When Os₅Ti₃Ge₂ (P4/mbm, tetragonal) is calculated with DFT (r2SCAN), the net moment is 0.00 μB/atom. We ran DFT (r2SCAN) on Al₂GaAgC (R-3m, rhombohedral) and found that its net moment is 0.00 μB/atom. We ran r2SCAN+rVV10 on Ta₂Sc₇N₁₁ (P4/mmm, tetragonal) and found that its net moment is 0.00 μB/atom. We ran DFT (PBEsol) on Sr15AcCr15AtO64 (P1) and found that its net moment is 0.00 μB/atom.